Σ3 (111)[11̄0] symmetric tilt CSL boundary in CsCl-type NiAl with Al substituted by Zn, 1 solute atom per 0.57 nm²
functional: GGA-PBEsol
remark: not checked against measurements
solute segregation energy to the energetically preferred site from a substitutional site in bulk NiAl (negative if bound): 0.01 eV